Simulation summary

rev-vdW-DF2 run on Cl/Mo5Si3(110) adlayer system with atomic Cl on the Si termination, surface cell area 1.01 nm² (remark: not checked against measurements; the surface itself rearranges; at best metastable in rev-vdW-DF2) finished: mean formation energy per adsorbate (10.9 per nm², against Cl2(g)) = -1.61 eV
rev-vdW-DF2 run on NH2 adlayer on the Mo/Si-terminated (110) surface of tetragonal MoSi2, surface cell area 1.25 nm² (remark: not checked against measurements; the surface itself rearranges; at best metastable in rev-vdW-DF2; lies above a mixture of thinner and denser layers in rev-vdW-DF2) finished: mean formation energy per adsorbate (13.6 per nm², against NH3(g) and H2(g)) = -0.13 eV
r2SCAN+rVV10//rev-vdW-DF2 run on CHC adlayer on the Ru(10-11) surface, surface cell area 0.93 nm² (remark: a forced packing, past saturation) finished: mean formation energy per adsorbate (10.8 per nm², against CH4(g) and H2(g)) = 3.07 eV
RPBE//rev-vdW-DF2 run on an adlayer of atomic I on Si-terminated HfSi(210) (axes b < c < a), 1.07 nm² cell (remark: not checked against measurements; at best metastable in rev-vdW-DF2) finished: mean formation energy per adsorbate (8.4 per nm², against I2(g)) = -0.59 eV
rev-vdW-DF2 run on an adlayer of Cp on Co/Si-terminated CoSi(100), 1.17 nm² cell (remark: not checked against measurements) finished: mean formation energy per adsorbate (0.9 per nm², against CH4(g) and H2(g)) = 4.79 eV, mean formation energy per adsorbate (1.7 per nm², against CH4(g) and H2(g)) = 4.81 eV, mean formation energy per adsorbate (2.6 per nm², against CH4(g) and H2(g)) = 4.93 eV, mean formation energy per adsorbate (3.4 per nm², against CH4(g) and H2(g)) = 5.09 eV, mean formation energy per adsorbate (4.3 per nm², against CH4(g) and H2(g)) = 5.43 eV, mean formation energy per adsorbate (5.1 per nm², against CH4(g) and H2(g)) = 5.91 eV
r2SCAN+rVV10//rev-vdW-DF2 run on layer of Al adatoms on the (0001) surface of Co, surface cell area 0.85 nm² (remark: not checked against measurements; its magnetic state may differ from rev-vdW-DF2's) finished: mean formation energy per adsorbate (9.4 per nm², against Al(s)) = -0.62 eV, mean formation energy per adsorbate (11.8 per nm², against Al(s)) = -0.67 eV, mean formation energy per adsorbate (14.1 per nm², against Al(s)) = -0.68 eV, mean formation energy per adsorbate (15.3 per nm², against Al(s)) = -0.64 eV, mean formation energy per adsorbate (18.8 per nm², against Al(s)) = -0.31 eV
optB88-vdW//rev-vdW-DF2 run on atomic I adsorbed on Si-terminated RhSi(011) (MnP structure type, axes b < a < c), surface cell area 1.58 nm² (remark: not checked against measurements) finished: mean formation energy per adsorbate (0.6 per nm², against I2(g)) = -1.44 eV, mean formation energy per adsorbate (2.5 per nm², against I2(g)) = -1.47 eV, mean formation energy per adsorbate (3.8 per nm², against I2(g)) = -1.50 eV, mean formation energy per adsorbate (5.1 per nm², against I2(g)) = -1.48 eV, mean formation energy per adsorbate (6.3 per nm², against I2(g)) = -1.40 eV, mean formation energy per adsorbate (7.6 per nm², against I2(g)) = -1.33 eV
RPBE//rev-vdW-DF2 run on BH adlayer on the Mo(321) surface, surface cell area 1.11 nm² finished: mean formation energy per adsorbate (0.9 per nm², against BH3(g) and H2(g)) = -1.76 eV, mean formation energy per adsorbate (2.7 per nm², against BH3(g) and H2(g)) = -1.75 eV, mean formation energy per adsorbate (5.4 per nm², against BH3(g) and H2(g)) = -1.72 eV, mean formation energy per adsorbate (8.1 per nm², against BH3(g) and H2(g)) = -1.63 eV, mean formation energy per adsorbate (10.8 per nm², against BH3(g) and H2(g)) = -1.62 eV, mean formation energy per adsorbate (13.5 per nm², against BH3(g) and H2(g)) = -1.57 eV
rev-vdW-DF2 run on atomic O adlayer on N-terminated ε-TaN(10-11), surface cell area 1.12 nm² (remark: not checked against measurements; the surface itself rearranges; lies above a mixture of thinner and denser layers in rev-vdW-DF2; may be far too high, as forms that rebuild the surface were set aside) finished: mean formation energy per adsorbate (13.4 per nm², against O2(g)) = -3.25 eV
r2SCAN+rVV10//rev-vdW-DF2 run on SiCl-covered Ni/Si-terminated NiSi(010) (b < a < c setting), surface cell area 1.16 nm² (remark: not checked against measurements) finished: mean formation energy per adsorbate (0.9 per nm², against SiH4(g), HCl(g) and H2(g)) = -1.92 eV, mean formation energy per adsorbate (6.9 per nm², against SiH4(g), HCl(g) and H2(g)) = -2.03 eV, mean formation energy per adsorbate (7.8 per nm², against SiH4(g), HCl(g) and H2(g)) = -1.83 eV, mean formation energy per adsorbate (8.7 per nm², against SiH4(g), HCl(g) and H2(g)) = -1.64 eV
RPBE//rev-vdW-DF2 run on C2H5 adlayer on the Cu(111) surface, surface cell area 0.9 nm² finished: mean formation energy per adsorbate (1.1 per nm², against CH4(g) and H2(g)) = 2.37 eV, mean formation energy per adsorbate (2.2 per nm², against CH4(g) and H2(g)) = 2.37 eV, mean formation energy per adsorbate (3.3 per nm², against CH4(g) and H2(g)) = 2.40 eV, mean formation energy per adsorbate (4.4 per nm², against CH4(g) and H2(g)) = 2.41 eV, mean formation energy per adsorbate (5.5 per nm², against CH4(g) and H2(g)) = 2.55 eV, mean formation energy per adsorbate (6.7 per nm², against CH4(g) and H2(g)) = 2.67 eV
r2SCAN+rVV10//rev-vdW-DF2 run on layer of O adatoms on the (110) surface of CoSi2 with mixed Co-Si termination, surface cell area 1.21 nm² (remark: not checked against measurements; the surface itself rearranges; at best metastable in rev-vdW-DF2; lies above a mixture of thinner and denser layers in rev-vdW-DF2; the program warned about an electronic state; may be far too high, as forms that rebuild the surface were set aside) finished: mean formation energy per adsorbate (18.1 per nm², against O2(g)) = -3.48 eV